formula	symmetry	theory	average volume per atom [Å³ per atom]
Ag5PS4ICl	Pm	DFT (PBEsol)	21.7